compound & functional & remark & nearest Cu neighbor distance at the minimum-energy binding site [angstrom] & height h at the preferred adsorption site, above the top atom of the clean surface [angstrom] & Bader charge q in the most favorable site [e] & magnitude of the adatom's Hirshfeld magnetic moment (spin only) at the lowest-energy site [μB] \\
\hline
single Mo adatom on Cu(111) with 0.25 ML Ag substituted into the top layer & r2SCAN+rVV10 & the added element's arrangement is assumed & 2.60 & 1.68 & 0.41 & 4.16 \\